First-principles data

- tetragonal CeRu2As2 [I4/mmm], (001) plane strained biaxially by +1%: PBEsol (remark: doubtful) density of states within about 0.2 eV of the Fermi level 1.884 states/eV per atom
- Co3Al4 [I4/mmm]: HSE06 computed band gap 0.00 eV
- orthorhombic Y3TaO7 [Cmcm], under +2.25% shear between [001] and [100]: evGW0@r²SCAN computed band gap 5.83 eV
- trigonal RaAs2O6 [P-31m], [1-100] axis strained uniaxially by +0.8%: r2SCAN mean electron effective mass 0.41 electron masses
- Cu3Au-type Ni3Sn, [001] axis strained uniaxially by -2.4%: LDA mean Fermi velocity 1.514 10⁵ m/s
- monoclinic Cr3Al4In4 [Cm]: r2SCAN (remark: not the ground state) formation energy 0.14 eV per atom
- hexagonal Ti2ZrRuN4 [P-6m2]: r2SCAN formation energy -0.99 eV per atom
- LiCd2InSe4 [I-42m], +3% biaxial strain in the (001) plane: r2SCAN computed band gap 1.52 eV
- NaCN [Cc], at 0.5 GPa: PBEsol mean electron effective mass 0.92 electron masses
- monoclinic InTaO4: CAM-B3LYP computed band gap 8.50 eV
- cubic MnCoAl4O8 [F-43m]: PET-OMat-S (machine-learned potential) (remark: not the ground state) volume 10.0 Å³ per atom
- La2Ir4GaPb3 [P-4m2]: HSE06 volume 22.1 Å³ per atom
- BeO [P42/mnm], +3% biaxial strain in the (100) plane: DD-RSH-CAM onset of strong absorption (10 per μm) 11.45 eV, reflectance at 589 nm 4.902 %, refractive index at 589 nm 1.569, extinction coefficient at 589 nm 0.000, refractive index at 193 nm 1.633, extinction coefficient at 193 nm 0.000 [measured: unstrained BeO (hexagonal, P63mc): refractive index 1.72 (at 589 nm)]
- monoclinic InB5P3As3 [Cm], under +1.5% shear between [100] and [010]: r2SCAN mean distance to the nearest neighbour 2.045 Å, shortest distance from As to its first shell of neighbours 2.010 Å, longest distance from As to its first shell of neighbours 2.498 Å
- monoclinic CoTeCl [P2_1/m]: B3LYP computed band gap 2.02 eV
- triclinic C23H6F10O2S2 [P-1], at a pressure of 2 GPa: rVV10 longest distance from F to its first shell of neighbours 1.357 Å, change in volume -9.164 %